According to MS0, C12H8N2O4 (space group P-1) (remark: doubtful) has a hole mass (harmonic mean over directions) of 3.589 m_e.

At the r2SCAN level, InS (space group Pnnm) (+1.5% uniaxial strain along [001], other dimensions held) shows a hole mass (harmonic mean over directions) of 0.595 m_e, an energy relative to the unstrained cell of 1.220 meV/atom and a uniaxial stress, positive in tension of 1.110 GPa.

According to optB86b-vdW, Mg3V2Se8 (space group R-3m) (remark: doubtful: the gap is so narrow that the bands may be inverted) has a hole mass (harmonic mean over directions) of 0.393 m_e.

At the HSE06 level, the Na-Sr-Hg-Bi compound NaSrHgBi (space group F-43m) (-3% biaxial strain parallel to (001)) (remark: doubtful) shows a hole mass (harmonic mean over directions) of 0.159 m_e.

According to LDA, trigonal Ge2Bi2Te5 has a hole mass (harmonic mean over directions) of 0.047 m_e.

At the PBEsol level, the barium lanthanum tantalum oxide Ba2LaTaO6 (space group C2/m) (+1% axial strain along [100] at fixed cross-section) (remark: doubtful) shows a hole mass (harmonic mean over directions) of 1.527 m_e.

At the PBEsol level, the rubidium lanthanum rhenium nitride Rb2LaReN4 (space group I-4) (remark: doubtful) shows a hole mass (harmonic mean over directions) of 2.537 m_e.

According to HLE16, the barium strontium tin oxide BaSrSnO4 (space group Cmcm) (remark: doubtful) has a hole mass (harmonic mean over directions) of 1.940 m_e.

According to r2SCAN+D3(BJ)-ATM, C12H8AgN5O3 (space group C2) has a hole mass (harmonic mean over directions) of 3.990 m_e.

At the PBEsol level, the rubidium magnesium zinc fluoride Rb2MgZnF6 (space group Fm-3m) (remark: doubtful) shows a hole mass (harmonic mean over directions) of 4.995 m_e.

At the r2SCAN+D3(BJ) level, C20H16Br2 (space group P-1) (at 1.5 GPa) (remark: doubtful) shows a hole mass (harmonic mean over directions) of 3.192 m_e.

At the rVV10 level, YHCl2 (space group P63/mmc) ([1-100] axis strained uniaxially by +0.5%) shows a hole mass (harmonic mean over directions) of 1.528 m_e, an energy relative to the unstrained cell of 0.154 meV/atom and a uniaxial stress, positive in tension of 0.501 GPa.

According to HSE06, the magnesium lanthanum tantalum oxide Mg2LaTaO6 (space group C2/m) (remark: doubtful) has a hole mass (harmonic mean over directions) of 1.610 m_e.

At the r2SCAN+SOC level, RbKPb2Sb2 (space group P3m1) (remark: doubtful: the gap is so narrow that the bands may be inverted) shows a hole mass (harmonic mean over directions) of 0.143 m_e.

At the LDA level, CdGeZn2O4 (space group P2/m) shows a hole mass (harmonic mean over directions) of 0.659 m_e.

At the SG4 level, the lead cadmium tin selenide Pb2Cd2SnSe5 (space group P-1) (under 3 GPa pressure) (remark: doubtful: the gap is so narrow that the bands may be inverted) shows a hole mass (harmonic mean over directions) of 0.325 m_e.

According to r2SCAN, Cs2Rb2Au2PAs (space group Pm) has a hole mass (harmonic mean over directions) of 1.195 m_e.

At the LDA level, C8H26Al2N4 (space group P-1) shows a hole mass (harmonic mean over directions) of 2.829 m_e.

According to vdW-DF, the tin rhenium fluoride SnReF6 (space group R-3) (constrained to the PbReF6 lattice) has a hole mass (harmonic mean over directions) of 2.837 m_e and a largest spin moment on one atom of 2.223 μB.

According to LDA, Pb2ZnS2Se (space group Cmc21) has a hole mass (harmonic mean over directions) of 0.753 m_e.

At the LDA level, the lead beryllium zinc sulfide PbBeZn2S4 (space group P3m1) (remark: doubtful: the gap is so narrow that the bands may be inverted) shows a hole mass (harmonic mean over directions) of 0.519 m_e.

According to r2SCAN, a two-dimensional crystal of Zr3S4Se2 has a hole mass (harmonic mean over directions) of 0.218 m_e.

At the TM level, GaSbSe (space group Cm) shows a hole mass (harmonic mean over directions) of 0.726 m_e.

According to r2SCAN, the copper cadmium titanium telluride Cu2CdTiTe4 (space group I-42m) has a hole mass (harmonic mean over directions) of 0.476 m_e.

At the PBEsol level, BaMg2Si2O7 (space group C2/c) ([100] axis strained uniaxially by -2%) (remark: doubtful) shows a hole mass (harmonic mean over directions) of 5.882 m_e.

According to TASK, the bismuth indium sulfide BiInS3 (space group Cmc21) has a hole mass (harmonic mean over directions) of 0.848 m_e and a median energy of the optical transitions of 5.305 eV.

According to LDA, MoO3-II (space group P21/m) ([100]–[010] shear strain: +4.5%) has a hole mass (harmonic mean over directions) of 1.763 m_e.

At the r2SCAN+rVV10 level, H8Mn3P2O12 (space group P21/c) (remark: not the ground state; doubtful) shows a hole mass (harmonic mean over directions) of 6.162 m_e.

According to PBEsol, beta-CuCNS (space group P63mc) ([11-20] axis strained uniaxially by -3%) has a hole mass (harmonic mean over directions) of 0.772 m_e, an energy relative to the unstrained cell of 1.874 meV/atom and a uniaxial stress, positive in tension of -1.133 GPa.

At the PBEsol level, YSb2O4Cl (space group P4/mmm) shows a hole mass (harmonic mean over directions) of 0.720 m_e, a shear modulus (Hill average) of 47.02 GPa, a Young's modulus (Hill average) of 119.4 GPa, an elastic constant C11 of 196.3 GPa and an elastic constant C12 of 107.2 GPa.

At the r2SCAN level, Pb4SnS2Se3 (space group R3m) (remark: doubtful) shows a hole mass (harmonic mean over directions) of 0.119 m_e.

According to rVV10, CH3F2NOS (space group P-1) (at 1 GPa) (remark: doubtful: two programs disagree under rVV10) has a hole mass (harmonic mean over directions) of 4.991 m_e.